Computed values

Formula & Symmetry & Method & Remark & Result \\
\hline
CrZr30TiO15N33 & P1 & r²SCAN & - & formation energy ΔEcp relative to the most competing phases 40 meV atom⁻¹; cohesive energy per atom 7.03 eV atom⁻¹ \\
PbHfO3 & R-3c & r2SCAN+U & with spin-orbit coupling & formation energy ΔEcp relative to the most competing phases 49 meV atom⁻¹ \\
Ba18Y11BiMo6O54 & C2/m & r²SCAN & - & formation energy ΔEcp relative to the most competing phases 24 meV atom⁻¹ \\
ScNbO4 & C2/m & r²SCAN & - & formation energy ΔEcp relative to the most competing phases 21 meV atom⁻¹ \\
Li17MnTiTa17O36 & Cm & r²SCAN & - & formation energy ΔEcp relative to the most competing phases 20 meV atom⁻¹ \\
B7O2N5F2 & P2_1 & r2SCAN+rVV10 & - & formation energy ΔEcp relative to the most competing phases 24 meV atom⁻¹ \\
Li3Y7Ge2S8 & P1 & r²SCAN & - & formation energy ΔEcp relative to the most competing phases 55 meV atom⁻¹ \\
Cd(OH)Cl & P6_3mc & r2SCAN+rVV10 & - & formation energy ΔEcp relative to the most competing phases -36 meV atom⁻¹ \\
Ba2(SO4)2·H2O & P2_1 & r²SCAN & - & formation energy ΔEcp relative to the most competing phases 32 meV atom⁻¹ \\
Ca2Cd15Al2Si6O32 & P-1 & r²SCAN & - & formation energy ΔEcp relative to the most competing phases 44 meV atom⁻¹ \\
CsNbTe3 & C2221 & r2SCAN+rVV10 & - & formation energy ΔEcp relative to the most competing phases -4 meV atom⁻¹ \\
LiMgZn12AlGeF32 & P1 & r2SCAN+rVV10 & - & formation energy ΔEcp relative to the most competing phases 36 meV atom⁻¹ \\
LaBiO2S & I4mm & r2SCAN+rVV10 & with spin-orbit coupling & formation energy ΔEcp relative to the most competing phases 88 meV atom⁻¹ \\
PbMn2Ti3O12 & P-42_1m & r2SCAN+U & - & formation energy ΔEcp relative to the most competing phases 59 meV atom⁻¹ \\
Zr3WC4 & P6_3/mmc & r²SCAN & - & formation energy ΔEcp relative to the most competing phases 24 meV atom⁻¹ \\
CuGaSiTe4 & I-4 & r2SCAN+rVV10 & - & formation energy ΔEcp relative to the most competing phases 20 meV atom⁻¹; cohesive energy per atom 3.34 eV atom⁻¹ \\